Calculated properties

crystal; symmetry; functional; remark; result
CaIn2SnO6; R-3; SevenNet-0 (machine-learned potential); -; "arithmetic mean of the Voigt and Reuss shear moduli 47.33 GPa; VRH Young's modulus 121.2 GPa; elastic tensor component C11 223.8 GPa; elastic tensor component C12 94.62 GPa; elastic tensor component C13 41.69 GPa; elastic tensor component C33 106.0 GPa"
NiCo3B2; No. 42; PET-OMat-S (machine-learned potential); -; "arithmetic mean of the Voigt and Reuss shear moduli 111.9 GPa; VRH Young's modulus 293.7 GPa; Poisson's ratio ν_H in the Hill approximation 0.312; polycrystalline longitudinal sound velocity 7.061 km/s; transverse elastic wave velocity in the polycrystal 3.691 km/s; Debye temperature derived from elastic moduli 598.6 K"
nitrosyl fluoride (NOF); No. 19; rVV10; -; "arithmetic mean of the Voigt and Reuss shear moduli 5.21 GPa; VRH Young's modulus 13.61 GPa; Poisson's ratio ν_H in the Hill approximation 0.306"
Rb3K2AuSb2; No. 166; PET-OMAD-S (machine-learned potential); -; "arithmetic mean of the Voigt and Reuss shear moduli 7.60 GPa; VRH Young's modulus 19.69 GPa; elastic tensor component C11 30.38 GPa; elastic tensor component C12 11.82 GPa; elastic tensor component C13 5.59 GPa; elastic tensor component C33 37.34 GPa"
Mn2NiIn3; No. 123; MACE-MPA-0 (machine-learned potential); -; "arithmetic mean of the Voigt and Reuss shear moduli 34.21 GPa; VRH Young's modulus 89.76 GPa; elastic tensor component C11 102.2 GPa; elastic tensor component C12 66.08 GPa; elastic tensor component C13 67.95 GPa; elastic tensor component C33 108.3 GPa"
NaZr3O6; No. 8; SevenNet-l3i5 (machine-learned potential); -; "arithmetic mean of the Voigt and Reuss shear moduli 37.20 GPa; VRH Young's modulus 102.7 GPa; Poisson's ratio ν_H in the Hill approximation 0.380; polycrystalline longitudinal sound velocity 6.300 km/s; transverse elastic wave velocity in the polycrystal 2.768 km/s; Debye temperature derived from elastic moduli 391.4 K"
Ga4Al2As3P3; P3m1; PET-OMAD-S (machine-learned potential); -; "arithmetic mean of the Voigt and Reuss shear moduli 39.98 GPa; VRH Young's modulus 101.3 GPa; elastic tensor component C11 134.6 GPa; elastic tensor component C12 46.85 GPa; elastic tensor component C13 36.92 GPa; elastic tensor component C33 141.5 GPa"
magnesium selenide (MgSe); No. 194; r²SCAN+rVV10; -; "arithmetic mean of the Voigt and Reuss shear moduli 17.97 GPa; VRH Young's modulus 48.62 GPa; Poisson's ratio ν_H in the Hill approximation 0.353"
ZnAl2GeN4; No. 121; GGA-PBEsol; -; "arithmetic mean of the Voigt and Reuss shear moduli 108.4 GPa; VRH Young's modulus 273.9 GPa; elastic tensor component C11 278.1 GPa; elastic tensor component C12 149.0 GPa; elastic tensor component C13 153.2 GPa"
ordered In0.8Ga0.2Sb; No. 82; SevenNet-l3i5+D3(BJ) (machine-learned potential); -; "arithmetic mean of the Voigt and Reuss shear moduli 12.80 GPa; VRH Young's modulus 34.85 GPa; elastic tensor component C11 56.73 GPa; elastic tensor component C12 33.37 GPa; elastic tensor component C13 35.83 GPa; elastic tensor component C33 53.98 GPa"
Co3Ag6Sn2Bi; No. 156; PET-OMat-S (machine-learned potential); -; "arithmetic mean of the Voigt and Reuss shear moduli 15.30 GPa; VRH Young's modulus 43.24 GPa; elastic tensor component C11 120.2 GPa; elastic tensor component C12 93.04 GPa; elastic tensor component C13 66.18 GPa; elastic tensor component C33 84.31 GPa"
Hf2W7; P-3m1; PET-OMat-S (machine-learned potential); -; "arithmetic mean of the Voigt and Reuss shear moduli 84.41 GPa; VRH Young's modulus 226.1 GPa; elastic tensor component C11 342.2 GPa; elastic tensor component C12 177.4 GPa; elastic tensor component C13 181.1 GPa; elastic tensor component C33 350.0 GPa"
Ta4Zr; No. 87; PET-OMat-S (machine-learned potential); -; "arithmetic mean of the Voigt and Reuss shear moduli 32.10 GPa; VRH Young's modulus 89.93 GPa; elastic tensor component C11 192.8 GPa; elastic tensor component C12 129.2 GPa; elastic tensor component C13 129.8 GPa; elastic tensor component C33 193.9 GPa"
BaMnAl6; No. 123; MACE-MPA-0 (machine-learned potential); -; "arithmetic mean of the Voigt and Reuss shear moduli 32.73 GPa; VRH Young's modulus 84.07 GPa; elastic tensor component C11 115.4 GPa; elastic tensor component C12 25.85 GPa; elastic tensor component C13 45.77 GPa; elastic tensor component C33 122.2 GPa"
Ta5WMn4; No. 123; SevenNet-l3i5 (machine-learned potential); -; "arithmetic mean of the Voigt and Reuss shear moduli 36.18 GPa; VRH Young's modulus 103.7 GPa; elastic tensor component C11 309.0 GPa; elastic tensor component C12 215.5 GPa; elastic tensor component C13 241.5 GPa; elastic tensor component C33 321.4 GPa"
YPt2Ge2; P4/nmm; PET-OMat-S (machine-learned potential); doubtful: it relaxed to a cell whose proportions differ from the given one's by over 8%; "arithmetic mean of the Voigt and Reuss shear moduli 21.00 GPa; VRH Young's modulus 59.68 GPa; elastic tensor component C11 143.8 GPa; elastic tensor component C12 103.5 GPa; elastic tensor component C13 124.7 GPa; elastic tensor component C33 159.5 GPa"
Hf3ScBi2As2; No. 156; PET-OMAD-S (machine-learned potential); -; "arithmetic mean of the Voigt and Reuss shear moduli 50.90 GPa; VRH Young's modulus 130.2 GPa; elastic tensor component C11 138.4 GPa; elastic tensor component C12 62.35 GPa; elastic tensor component C13 84.27 GPa; elastic tensor component C33 156.0 GPa"
MgWMn2B4; No. 47; SevenNet-l3i5 (machine-learned potential); -; "arithmetic mean of the Voigt and Reuss shear moduli 90.98 GPa; VRH Young's modulus 234.4 GPa; Poisson's ratio ν_H in the Hill approximation 0.288; polycrystalline longitudinal sound velocity 6.294 km/s; transverse elastic wave velocity in the polycrystal 3.433 km/s; Debye temperature derived from elastic moduli 534.3 K"
Mg2Sb2O7; No. 12; SevenNet-0 (machine-learned potential); -; "arithmetic mean of the Voigt and Reuss shear moduli 33.03 GPa; VRH Young's modulus 87.44 GPa; Poisson's ratio ν_H in the Hill approximation 0.324; polycrystalline longitudinal sound velocity 5.444 km/s; transverse elastic wave velocity in the polycrystal 2.780 km/s; Debye temperature derived from elastic moduli 382.2 K"
KAt; Fm-3m; GGA-PBEsol; -; "arithmetic mean of the Voigt and Reuss shear moduli 5.28 GPa; VRH Young's modulus 13.67 GPa; elastic tensor component C11 27.11 GPa; elastic tensor component C12 3.02 GPa; elastic tensor component C44 2.81 GPa"
NaSbSe2; R-3m; PET-OMat-S (machine-learned potential); -; "arithmetic mean of the Voigt and Reuss shear moduli 20.11 GPa; VRH Young's modulus 50.85 GPa; elastic tensor component C11 72.29 GPa; elastic tensor component C12 21.60 GPa; elastic tensor component C13 22.26 GPa; elastic tensor component C33 50.58 GPa"
Ti3Rh6Fe2Ni; C2/m; PET-OMat-S (machine-learned potential); -; "arithmetic mean of the Voigt and Reuss shear moduli 83.70 GPa; VRH Young's modulus 211.1 GPa; Poisson's ratio ν_H in the Hill approximation 0.261; polycrystalline longitudinal sound velocity 5.244 km/s; transverse elastic wave velocity in the polycrystal 2.981 km/s; Debye temperature derived from elastic moduli 412.5 K"
Fe2CoNi; No. 187; MACE-MPA-0 (machine-learned potential); -; "arithmetic mean of the Voigt and Reuss shear moduli 31.05 GPa; VRH Young's modulus 86.88 GPa; elastic tensor component C11 188.4 GPa; elastic tensor component C12 152.7 GPa; elastic tensor component C13 85.02 GPa; elastic tensor component C33 270.9 GPa"
MgGeSe2; No. 123; vdW-DF-cx; -; "arithmetic mean of the Voigt and Reuss shear moduli 43.59 GPa; VRH Young's modulus 107.0 GPa; elastic tensor component C11 123.5 GPa; elastic tensor component C12 56.90 GPa; elastic tensor component C13 17.77 GPa; elastic tensor component C33 157.2 GPa"
CuScS2; No. 122; GGA-PBEsol; -; "arithmetic mean of the Voigt and Reuss shear moduli 11.42 GPa; VRH Young's modulus 32.68 GPa; elastic tensor component C11 88.10 GPa; elastic tensor component C12 68.34 GPa; elastic tensor component C13 75.14 GPa"
Pd4Ni; I4/mmm; EAM (force field); -; "arithmetic mean of the Voigt and Reuss shear moduli 49.39 GPa; VRH Young's modulus 135.7 GPa; elastic tensor component C11 261.4 GPa; elastic tensor component C12 119.2 GPa; elastic tensor component C13 160.6 GPa; elastic tensor component C33 206.1 GPa"
RuSbP; No. 31; GGA-PBEsol; -; "arithmetic mean of the Voigt and Reuss shear moduli 105.6 GPa; VRH Young's modulus 260.2 GPa; Poisson's ratio ν_H in the Hill approximation 0.232; polycrystalline longitudinal sound velocity 6.145 km/s; transverse elastic wave velocity in the polycrystal 3.631 km/s; Debye temperature derived from elastic moduli 460.9 K"
tantalum digermanide (TaGe2); No. 180; PET-OMat-S (machine-learned potential); -; "arithmetic mean of the Voigt and Reuss shear moduli 90.60 GPa; VRH Young's modulus 226.6 GPa; elastic tensor component C11 249.7 GPa; elastic tensor component C12 68.35 GPa; elastic tensor component C13 105.0 GPa; elastic tensor component C33 334.1 GPa"
ZrRh5; No. 65; MACE-MPA-0 (machine-learned potential); -; "arithmetic mean of the Voigt and Reuss shear moduli 111.4 GPa; VRH Young's modulus 286.8 GPa; Poisson's ratio ν_H in the Hill approximation 0.287; polycrystalline longitudinal sound velocity 5.797 km/s; transverse elastic wave velocity in the polycrystal 3.169 km/s; Debye temperature derived from elastic moduli 425.6 K"
dimagnesium carbide (Mg2C); No. 225; GGA-PBEsol; -; "arithmetic mean of the Voigt and Reuss shear moduli 83.48 GPa; VRH Young's modulus 194.0 GPa; elastic tensor component C11 285.1 GPa; elastic tensor component C12 0.87 GPa; elastic tensor component C44 57.59 GPa"
CuGa2PSe2; No. 119; PET-OMAD-S (machine-learned potential); -; "arithmetic mean of the Voigt and Reuss shear moduli 33.39 GPa; VRH Young's modulus 86.74 GPa; elastic tensor component C11 122.5 GPa; elastic tensor component C12 35.32 GPa; elastic tensor component C13 57.78 GPa; elastic tensor component C33 99.95 GPa"
SiSb; No. 160; r²SCAN+D3(BJ); -; "arithmetic mean of the Voigt and Reuss shear moduli 21.94 GPa; VRH Young's modulus 53.03 GPa; elastic tensor component C11 112.7 GPa; elastic tensor component C12 26.83 GPa; elastic tensor component C13 10.33 GPa"